According to DFT-PBEsol, GaIn5As2PSb3 (Pm) has an energy relative to the composition-weighted average of In5GaAs3Sb3 and In5GaP3Sb3 in their Pm forms of -1.316 meV atom⁻¹.